Simulation summary

| Compound | Space group | System | Theory | Remark | Result |
|---|---|---|---|---|---|
| cubic Sr$_2$BaO | Fd-3m | neutral oxygen self-interstitial, 32-atom supercell | DFT (r2SCAN) | doubtful: the moment doesn't fit the electron count, so bands are partly filled on this k-mesh | net spin magnetisation per cell 4.709 μ_B; largest single-site spin moment (m$_{max}$) 0.646 μ_B |
| hexagonal Al$_5$W | P6$_3$22 | antimony-for-tungsten substitution, 1 in every 8 substituted | OFR2 | doubtful: it includes the strain energy of another functional's geometry | substitutional energy 3.97 eV |